First-principles data

Ru-site vacancy at the Al-terminated surface of the Os₂Al₃-type Ru₂Al₃(101) slab, most stable bulk-truncated termination / RPBE (remark: the same calculation in r2SCAN missed its lab check on pure metals' adatoms; its lowest form is Al vacancy plus Al on Ru's site; a lower path may exist; this ideal face wouldn't be stable in equilibrium; uses lower magnetic states in which it wasn't relaxed) / migration barrier across [010]: 3.17 eV / activation energy for diffusion perpendicular to [010] (formation + migration), stoichiometric crystal at 300 °C: 4.16 eV / energy barrier for migration transverse to [010] from the lowest metastable minimum on the path: 3.13 eV
the gas-phase dissociative electron attachment e⁻ + AlH2(OMe) → AlH2⁻ + OCH3 / PBE0-D3(BJ)//ωB97X-D3(BJ) (remark: not checked against measurements) / thermochemical threshold at 0 K: 3.64 eV
amorphous In-Ga oxide (In:Ga = 3:1), In atom (bonded to 6 O at 2.09 to 2.21 Å), defect-free, quenched sample 1 / DFT (r2SCAN) (remark: such values missed their lab check, which had only other elements; a learned potential made the glass) / ¹¹⁵In quadrupole coupling C_Q (eQV_zz/h): 137 MHz / electric field gradient asymmetry parameter: 0.40
single substitutional Pt impurity in the surface plane of Cu(100) / r2SCAN+rVV10 on rescaled rev-vdW-DF2 geometries (remark: the same calculation in rev-vdW-DF2 missed its lab check on pure metals) / substitution energy of Pt for Cu relative to bulk Pt and bulk Cu: -0.49 eV / E_segr from a like site at 5.4 Å depth to this site (negative if exothermic): 0.12 eV
the gas-phase dissociation C3H6 → CH3CCH2 + H, parent molecule: propene / ωB97M-V//ωB97X-D3(BJ) (remark: not checked against measurements) / bond strength (BDE, 0 K): 4.56 eV
tungsten disilicide (WSi₂) (I4/mmm), Ruᵢ / DFT (r2SCAN) / net Bader charge of ruthenium: -2.77 e / μ(Ru): 0.0 Bohr magnetons / trace of the relaxation volume tensor: 26.5 Å3 / shortest Ru-Si interatomic distance: 2.14 Å / shortest Ru-W interatomic distance: 2.66 Å
gaseous BuPO3H2⁺, doublet, rearranged, cation of: butylphosphonic acid / ωB97X-D3(BJ) / Hirshfeld charge on P: 0.61 e / P Hirshfeld spin population: 0.01
rearranged form of bare β-Ga2O3(010), after replacing 0.7 O per nm² by S, A = 1.37 nm² per surface cell / HSE06//r2SCAN+rVV10 / change in vacuum level on surface modification, aligned to the potential in the slab interior: 0.06 eV
MgSiO₃ (amorphous), reaction Si-O + HF → Si-F + H-O of one molecule with one Si-O bond, average of 3 typical bonds / r2SCAN on r2SCAN+rVV10 geometries (remark: barely checked against measurements; a learned potential made the glass; probably about 0.2 eV too low, to judge by coupled cluster on molecules; the search is unsure in glasses with a metal; many such bonds gave no path; at some sites the attacked bond doesn't fully break; at some sites a higher saddle may lie on the way) / saddle-point energy (isolated molecule + pristine glass taken as zero): 1.52 eV
Ru (0001), bare, tetrakis(dimethylamido)hafnium adsorbed on a full inhibitor layer of methanesulfonic acid (bound by MeSO3H → CH3SO3* + ½ H2; 5.7 per nm²), slab cell with a surface area of 1.57 nm² / transition-state theory on r2SCAN+rVV10 (remark: not checked against measurements; with estimated vibrations) / decadic logarithm of the molecular desorption rate constant in s⁻¹ at 150 °C: 12.0
Sc5Ge3 (P63/mcm), r2SCAN structure / PBEsol + Boltzmann transport with a constant mean free path (remark: not checked against measurements) / relative resistivity change in a transverse magnetic field (orbital effect, averaged over three axes, B times mean free path of 100 T nm): 2.1 % / relative resistivity change in a transverse magnetic field (orbital effect, averaged over three axes, B times mean free path of 1000 T nm): 47 % / longitudinal orbital MR ratio [ρ(B) − ρ(0)]/ρ(0) at Bℓ = 100 T nm, three-axis mean: 0.82 % / longitudinal orbital MR ratio [ρ(B) − ρ(0)]/ρ(0) at Bℓ = 1000 T nm, three-axis mean: 15 %
a-SiO₂ with CH₃ bonded to surface Si at 4.1 groups/nm², surface O atom (bonded to Si, and to Al of the adsorbate; 0.5 Å below the adsorbate-free surface's top heavy atom) beside reacted AlEt3 (split into C4H10Al (on O) and C2H5 (on Si)), 0.69 nm⁻² coverage / HSE06 ΔSCF on r2SCAN+rVV10 geometries (remark: its lab check passed, but had no case like this; one small patch, and a learned potential made the glass; other products may be lower) / O 1s core-level binding energy (CLBE, from the surface's pre-adsorption vacuum level, aligned to one measured peak): 536.28 eV / ΔEB(O 1s) relative to the substrate line: -1.00 eV